Computed values

## amorphous InGaZnO₄ (a-InGaZnO₄), O atom (neighbours Ga at 1.92 Å (which has 4 O), Zn at 1.98 Å (5 O), In at 2.23 Å (5 O), In at 2.35 Å (5 O); 2.49 Å from the defect) at interstitial H (charge -1; as H on metal; nearest metals In at 1.9 Å, Ga at 2.0 Å, Zn at 2.6 Å, Ga at 3.1 Å and Zn at 3.4 Å)
LAK on r2SCAN geometries results
remark: such values missed their lab check; a learned potential made the glass; usually not the lowest form at this charge
¹⁷O quadrupole coupling C_Q (eQV_zz/h): 3.56 MHz
asymmetry parameter η of the electric field gradient tensor: 0.78

## a-In–Ga–Zn–O with cation ratio In:Ga:Zn = 10:1:1, O atom (bonded to 3 In and 1 Zn; 3.32 Å from the defect) at an O vacancy (charge 0; the missing O was bonded to 2 In and 1 Ga; nearest metals Ga at 1.8 Å, In at 2.1 Å, In at 2.6 Å, In at 3.1 Å and In at 3.2 Å)
LAK on r2SCAN geometries results
remark: such values missed their lab check; a learned potential made the glass; it may ionize in a larger cell
¹⁷O quadrupole coupling C_Q (eQV_zz/h): -1.47 MHz

## a-In–Ga–Zn–O with cation ratio In:Ga:Zn = 4:2:3, O atom (bonded to 3 In; 3.57 Å from the defect) at an O vacancy holding one H (charge -1; as H on metal; the missing O was bonded to 3 In and 1 Zn; nearest metals In at 1.9 Å, In at 2.2 Å, In at 2.2 Å, In at 2.4 Å and Zn at 2.9 Å)
HSE06 on r2SCAN geometries results
remark: such values missed their lab check; a learned potential made the glass; it may ionize in a larger cell; metals trap two of the electrons, and in HSE06 such forms are almost never as stable as charge +1
¹⁷O quadrupole coupling C_Q (eQV_zz/h): 3.55 MHz

## amorphous In-Ga-Zn oxide (In:Ga:Zn = 1:1:2), O atom (bonded to 1 Ga and 2 Zn; 3.34 Å from the defect) at an O vacancy holding two H (charge +2; as one H on metal and a hydroxyl; the missing O was bonded to 2 In and 2 Zn; nearest metals Zn at 1.8 Å, In at 2.1 Å, In at 2.4 Å, Zn at 3.0 Å and Ga at 3.4 Å)
LAK on r2SCAN geometries results
remark: such values missed their lab check; a learned potential made the glass
¹⁷O quadrupole coupling C_Q (eQV_zz/h): 3.71 MHz

## a-In–Ga–Zn–O with cation ratio In:Ga:Zn = 2:1:2, O atom (bonded to 3 In and 1 Ga; 2.86 Å from the defect) at interstitial H (charge +1; as a hydroxyl; nearest metals Ga at 2.3 Å, Ga at 2.3 Å, Zn at 2.7 Å, In at 2.8 Å and Zn at 3.0 Å)
LAK on r2SCAN geometries results
remark: such values missed their lab check; a learned potential made the glass
¹⁷O quadrupole coupling C_Q (eQV_zz/h): -2.27 MHz

## amorphous In-Ga-Zn oxide (In:Ga:Zn = 2:2:1), O atom (bonded to 2 In, 1 Ga and 1 Zn; 2.45 Å from the defect) at interstitial H (charge -1; as H on metal; nearest metals Ga at 1.8 Å, In at 2.0 Å, In at 2.7 Å, In at 3.0 Å and Ga at 3.0 Å)
HSE06 on r2SCAN geometries results
remark: such values missed their lab check; a learned potential made the glass; usually not the lowest form at this charge; the sign means little, as η is near 1
¹⁷O quadrupole coupling C_Q (eQV_zz/h): -1.69 MHz

## amorphous In-Zn mixed oxide with a molar In-to-Zn ratio of 2:1, O atom (bonded to 4 In; to 3 In without the defect; 3.34 Å from the defect) at interstitial H (charge -1; as H on metal; nearest metals In at 1.8 Å, In at 1.9 Å, Zn at 2.9 Å, In at 3.0 Å and Zn at 3.4 Å)
LAK on r2SCAN geometries results
remark: such values missed their lab check; a learned potential made the glass; usually not the lowest form at this charge
¹⁷O quadrupole coupling C_Q (eQV_zz/h): 2.00 MHz

## a-In–Ga–Zn–O with cation ratio In:Ga:Zn = 5:1:3, O atom (bonded to 3 In and 1 Ga; 3.21 Å from the defect) at interstitial H (charge +1; as a hydroxyl; nearest metals Zn at 2.4 Å, In at 2.7 Å, In at 2.9 Å, In at 2.9 Å and In at 2.9 Å)
LAK on r2SCAN geometries results
remark: such values missed their lab check; a learned potential made the glass; includes a lasting rearrangement of the glass
¹⁷O quadrupole coupling C_Q (eQV_zz/h): -2.83 MHz

## amorphous Ga-Zn mixed oxide with a molar Ga-to-Zn ratio of 5:1, O atom (bonded to 3 Ga; 3.80 Å from the defect) at an O vacancy holding one H (charge -1; as H on metal; the missing O was bonded to 2 Ga and 2 Zn; nearest metals Ga at 1.4 Å, Ga at 1.7 Å, Ga at 2.1 Å, Ga at 3.0 Å and Ga at 3.6 Å)
LAK on r2SCAN geometries results
remark: such values missed their lab check; a learned potential made the glass; metals trap two of the electrons, and in HSE06 such forms are almost never as stable as charge +1
¹⁷O quadrupole coupling C_Q (eQV_zz/h): 5.56 MHz

## amorphous In-Ga oxide (In:Ga = 1:1), O atom (bonded to 3 In and 1 Ga; 2.54 Å from the defect) at an O vacancy holding one H (charge +1; as H on metal; the missing O was bonded to 1 In and 3 Ga; nearest metals Ga at 1.8 Å, In at 2.0 Å, Ga at 2.5 Å, Ga at 2.7 Å and Ga at 3.0 Å)
r2SCAN results
remark: such values missed their lab check; a learned potential made the glass
¹⁷O quadrupole coupling C_Q (eQV_zz/h): -2.59 MHz
asymmetry parameter η of the electric field gradient tensor: 0.24

## a-In–Ga–Zn–O with cation ratio In:Ga:Zn = 5:1:6, O atom (bonded to 1 In and 3 Zn; 3.33 Å from the defect) at an O vacancy holding one H (charge -1; as H on metal; the missing O was bonded to 1 In and 3 Zn; nearest metals Zn at 1.6 Å, Zn at 1.8 Å, In at 2.0 Å, Zn at 2.2 Å and Zn at 3.1 Å)
r2SCAN results
remark: such values missed their lab check; a learned potential made the glass; it may ionize in a larger cell; metals trap two of the electrons, and in HSE06 such forms are almost never as stable as charge +1
¹⁷O quadrupole coupling C_Q (eQV_zz/h): -2.89 MHz
asymmetry parameter η of the electric field gradient tensor: 0.41

## a-In–Ga–Zn–O with cation ratio In:Ga:Zn = 1:3:2, O atom (bonded to 1 In and 2 Zn; to 1 In and 3 Zn without the defect; 3.30 Å from the defect) at an O vacancy (charge +2; the missing O was bonded to 2 In and 1 Ga; nearest metals Ga at 2.0 Å, Ga at 2.4 Å, In at 2.4 Å, In at 3.0 Å and Ga at 3.0 Å)
r2SCAN results
remark: such values missed their lab check; a learned potential made the glass; includes a lasting rearrangement of the glass
¹⁷O quadrupole coupling C_Q (eQV_zz/h): 3.06 MHz
asymmetry parameter η of the electric field gradient tensor: 0.26

## amorphous In-Ga mixed oxide with a molar In-to-Ga ratio of 1:2, O atom (bonded to 1 In and 2 Ga; 2.86 Å from the defect) at interstitial H (charge +1; as a hydroxyl; nearest metals Ga at 2.5 Å, In at 2.6 Å, In at 2.6 Å, In at 2.9 Å and In at 2.9 Å)
LAK on r2SCAN geometries results
remark: such values missed their lab check; a learned potential made the glass; includes a lasting rearrangement of the glass
¹⁷O quadrupole coupling C_Q (eQV_zz/h): 4.85 MHz

## amorphous In-Ga-Zn oxide (In:Ga:Zn = 1:3:6), O atom (bonded to 1 In and 3 Zn; 3.07 Å from the defect) at an O vacancy (charge 0; the missing O was bonded to 1 In, 1 Ga and 1 Zn; nearest metals Ga at 1.7 Å, In at 1.8 Å, Zn at 2.5 Å, Zn at 3.3 Å and Zn at 3.5 Å)
HSE06 on r2SCAN geometries results
remark: such values missed their lab check; a learned potential made the glass
¹⁷O quadrupole coupling C_Q (eQV_zz/h): -2.49 MHz

## amorphous In-Zn oxide (In:Zn = 1:2), O atom (bonded to 1 In and 3 Zn at 1.88 to 2.08 Å), defect-free, quenched sample 2
HSE06 on r2SCAN geometries results
remark: such values missed their lab check; a learned potential made the glass
¹⁷O quadrupole coupling C_Q (eQV_zz/h): -3.49 MHz

## a-In–Ga–Zn–O with cation ratio In:Ga:Zn = 1:1:4, O atom (bonded to 1 Ga and 3 Zn at 1.87 to 2.09 Å), defect-free, quenched sample 3
LAK on r2SCAN geometries results
remark: such values missed their lab check; a learned potential made the glass
¹⁷O quadrupole coupling C_Q (eQV_zz/h): 1.83 MHz

## a-In–Ga–Zn–O with cation ratio In:Ga:Zn = 3:1:1, O atom (bonded to 2 In and 1 Zn at 1.95 to 2.12 Å), defect-free, quenched sample 4
LAK on r2SCAN geometries results
remark: such values missed their lab check; a learned potential made the glass
¹⁷O quadrupole coupling C_Q (eQV_zz/h): 4.70 MHz

## amorphous In-Ga oxide (In:Ga = 3:1), O atom (bonded to 2 In and 1 Ga; 3.75 Å from the defect) at interstitial H (charge -1; as a hydroxyl; nearest metals In at 2.7 Å, In at 2.7 Å, In at 2.7 Å, Ga at 2.8 Å and In at 3.2 Å)
r2SCAN results
remark: such values missed their lab check; a learned potential made the glass; metals trap two of the electrons, and in HSE06 such forms are almost never as stable as charge +1; includes a lasting rearrangement of the glass
¹⁷O quadrupole coupling C_Q (eQV_zz/h): 3.19 MHz
asymmetry parameter η of the electric field gradient tensor: 0.28

## a-In–Ga–Zn–O with cation ratio In:Ga:Zn = 2:1:1, O atom (bonded to 3 In and 1 Ga at 1.92 to 2.28 Å), defect-free, quenched sample 2
r2SCAN with semicore states results
remark: such values missed their lab check; a learned potential made the glass
¹⁷O quadrupole coupling C_Q (eQV_zz/h): -1.66 MHz

## amorphous Ga₂O₃ (a-Ga₂O₃), O atom (bonded to 3 Ga; 3.11 Å from the defect) at an O vacancy holding two H (charge +2; as one H on metal and a hydroxyl; the missing O was bonded to 3 Ga; nearest metals Ga at 1.8 Å, Ga at 1.9 Å, Ga at 2.4 Å, Ga at 3.1 Å and Ga at 3.5 Å)
HSE06 on r2SCAN geometries results
remark: such values missed their lab check; a learned potential made the glass
¹⁷O quadrupole coupling C_Q (eQV_zz/h): 6.53 MHz

## amorphous In-Ga-Zn oxide (In:Ga:Zn = 3:1:2), O atom (bonded to 1 In, 1 Ga and 1 Zn; 3.30 Å from the defect) at an O vacancy holding one H (charge +1; as H on metal; the missing O was bonded to 3 In; nearest metals In at 2.0 Å, In at 2.3 Å, In at 2.5 Å, Zn at 3.6 Å and In at 3.7 Å)
LAK on r2SCAN geometries results
remark: such values missed their lab check; a learned potential made the glass
¹⁷O quadrupole coupling C_Q (eQV_zz/h): 4.38 MHz